Computed values

1. α-GeSe (Pnma): rVV10 highest Gamma-point phonon wavenumber of the calculated cell 209.2 cm-1